DFT results

Formula & Space group & Case & experiment & Method & Remark & Result \\
\hline
BaBi$_2$O$_4$ & C2/m & external pressure of 6 GPa & - & rVV10 & - & volume 17.3 Å³ per atom \\
Cd$_2$Pb$_2$SSe$_3$ & Pm & under +2.4% shear between [001] and [010] & - & DD-RSH-CAM & - & computed band gap 0.94 eV \\
FeGeOsRh & F$\bar{4}$3m & - & - & r2SCAN meta-GGA & without LO-TO splitting & highest zone-center phonon 237 cm⁻¹ \\
TaTi3Mo4 & Pmm2 & - & - & r2SCAN meta-GGA & - & density of states within about 0.2 eV of the Fermi level 0.987 states/eV per atom \\
CHfInSc$_2$ & P4/mmm & - & - & r2SCAN meta-GGA & - & density of states within about 0.2 eV of the Fermi level 0.391 states/eV per atom; Drude plasma energy (mean over directions) 3.148 eV; Drude plasma energy (in the basal plane) 2.990 eV; Drude plasma energy (along c) 3.444 eV; resistivity times mean free path, ρλ (mean over directions) 21.14 10⁻¹⁶ Ω m²; resistivity times mean free path, ρλ (in the basal plane) 23.43 10⁻¹⁶ Ω m² \\
Al$_4$NbTi & F$\bar{4}$3m & - & - & GGA-PBEsol & - & lowest optical phonon at the zone centre (negative if imaginary) 109.5 cm⁻¹; electron-phonon coupling constant λ 0.286; electrons' mean free path at 300 K 6.869 nm \\
AlB$_2$GaP$_4$ & Amm2 & - & - & SevenNet-l3i5 (machine-learned potential) & - & lowest optical phonon at the zone centre (negative if imaginary) 114.7 cm⁻¹ \\
BaNb$_2$O$_8$Ti & P$\bar{3}$m1 & uniaxial strain ∥ [11$\bar{2}$0]: -3% & - & r2SCAN meta-GGA & - & mean transverse strain 1.037 % \\
As$_2$La$_2$O$_2$PdZn & P$\bar{4}$m2 & - & - & r2SCAN meta-GGA & - & volume 18.8 Å³ per atom \\
AgAl$_3$As$_2$Te$_2$ & P$\bar{4}$m2 & - & - & r²SCAN+D3(BJ) & doubtful: it includes the strain energy of another functional's geometry & formation energy -0.47 eV per atom \\
Rb2LiSb & F-43m & - & - & evGW0@r²SCAN & - & computed band gap 1.96 eV \\
IrKS$_2$ & P3m1 & - & - & PBEsol+SOC & - & electron effective mass 0.39 electron masses \\
CuHfInPt & F$\bar{4}$3m & - & - & PET-OMat-S (machine-learned potential) & - & bulk modulus 146 GPa \\
Pb$_4$SSe$_3$ & R$\bar{3}$m & - & - & r2SCAN meta-GGA & without LO-TO splitting & highest zone-center phonon 206 cm⁻¹ \\
KLiSnS2 & C2/m & - & - & PET-OMAD-S (machine-learned potential) & - & volume 26.0 Å³ per atom \\
ilmenite-type LiNbO$_3$ & - & under biaxial strain of +1% in the (11$\bar{2}$0) plane & unstrained LiNbO3 (R3c): optical gap = 3.78 eV (single crystal, indirect, non-reduced crystal, optical absorption) & HSE06 hybrid DFT & - & computed band gap 5.58 eV \\